Calculated properties

| Crystal | Symmetry | Case | Method | Strain energy Es [meV/atom] | ⟨σ∥⟩ (tension positive) [GPa] |
|---|---|---|---|---|---|
| Ga6P2AsSb3 | P3m1 | +2% biaxial strain in the (0001) plane, other dimensions held | DFT-r2SCAN | 8.875 | 2.867 |